Calculated properties

* TiSi [Cmmm]: DFT-PBE lattice parameter a 3.659 angstrom, unit-cell edge length b 4.193 angstrom, c-axis length 3.812 angstrom, volumetric mass density 4.313 g/cm^3, mean nearest-neighbor separation 2.642 angstrom, closest atom–atom distance 2.642 angstrom [observed: TiSi (orthorhombic, Pnma): density 4.34 g/cm³ (printed as specific gravity)]
* Gd$_{2}$O$_{2}$Se [P$\bar{3}$m1], substitutional F on the O site (FO), doped with 25% fluorine: DFT-PBEsol lattice parameter a 3.892 angstrom, c-axis length 6.792 angstrom, mean dopant-site bond length (CN = 4) 2.343 angstrom, ΔV$_{atom}$/V$_{atom}$ 1.808 %
* SiO$_{2}$ [I4$_{1}$/amd]: DFT-PBEsol lattice parameter a 3.501 angstrom, c-axis length 8.471 angstrom
* TaMoS$_{2}$Se$_{2}$ [P$\bar{6}$m2], substitutional Te on the Se site (TeSe), substituted fraction x = 1/8: PBE+D3(BJ) lattice parameter a 3.300 angstrom, c-axis length 12.36 angstrom, mean dopant-site bond length (CN = 3) 2.696 angstrom, ΔV$_{atom}$/V$_{atom}$ 1.314 %
* NiSi, (100)-oriented slab, thickness t ≈ 10 Å: DFT-PBE lattice parameter a 3.387 angstrom, unit-cell edge length b 5.607 angstrom, mean nearest-neighbor separation 2.285 angstrom, separation of the outermost nuclei along the surface normal 9.357 angstrom
* Sr$_{2}$AsH [P4/mmm], at a (001) biaxial strain of -1%, indices referred to the ordered structure's axes: DFT-PBE lattice parameter a 5.045 angstrom, c-axis length 4.127 angstrom
* Sc$_{2}$AlGaO$_{6}$ [R3]: DFT-PBEsol lattice parameter a 5.123 angstrom, c-axis length 13.47 angstrom
* In$_{2}$AlAs$_{3}$ [P3m1], substitutional Si on the As site (SiAs) (site 5 of 6), substituted fraction x = 1/24: DFT-r2SCAN lattice parameter a 4.205 angstrom, c-axis length 20.76 angstrom, mean dopant-site bond length (CN = 4) 2.561 angstrom, ΔV$_{atom}$/V$_{atom}$ -0.195 %
* SnGe$_{6}$Si$_{3}$ [Cm]: DFT-PBEsol lattice parameter a 13.31 angstrom, unit-cell edge length b 4.011 angstrom, c-axis length 9.849 angstrom
* Ga$_{4}$TeSe$_{2}$S [P2/m], substitutional Cl on the Te site (ClTe), doped with 25% chlorine: PBE+D3(BJ) lattice parameter a 6.581 angstrom, unit-cell edge length b 3.793 angstrom, c-axis length 16.02 angstrom, mean dopant-site bond length (CN = 3) 2.583 angstrom, ΔV$_{atom}$/V$_{atom}$ -1.014 %
* HfPtS$_{4}$ [P2/m]: PBE+D3(BJ) lattice parameter a 5.627 angstrom, unit-cell edge length b 3.595 angstrom, c-axis length 5.885 angstrom, volumetric mass density 7.005 g/cm^3, mean nearest-neighbor separation 2.446 angstrom, average distance between Hf and its 6 nearest neighbours 2.539 angstrom
* MgCu2-type SrAl2 [Fd-3m], Ba substituting for Sr, 12.5% Ba: DFT-PBEsol lattice parameter a 8.228 angstrom, mean dopant-site bond length (CN = 16) 3.470 angstrom, ΔV$_{atom}$/V$_{atom}$ 0.905 %
* YSc$_{4}$N$_{5}$ [C2/m]: DFT-PBE lattice parameter a 10.78 angstrom, unit-cell edge length b 3.249 angstrom, c-axis length 7.972 angstrom, volumetric mass density 4.630 g/cm^3, mean nearest-neighbor separation 2.236 angstrom, β angle of the conventional unit cell 119.5 degrees
* ScZnInO$_{4}$ [R3m]: DFT-r2SCAN lattice parameter a 3.412 angstrom, c-axis length 26.45 angstrom
* ZnIn2Se4 [I-4], Pb substituting for In (site 2 of 2), under -1% of biaxial strain in the (001) plane, 1 in 10: DFT-PBEsol lattice parameter a 5.619 angstrom, c-axis length 11.73 angstrom, mean dopant-site bond length (CN = 4) 2.794 angstrom, ΔV$_{atom}$/V$_{atom}$ 0.968 %
* LiCuCl$_{2}$ [P3m1]: DFT-PBE lattice parameter a 3.877 angstrom, c-axis length 6.271 angstrom, volumetric mass density 2.876 g/cm^3, mean nearest-neighbor separation 2.356 angstrom, closest atom–atom distance 2.349 angstrom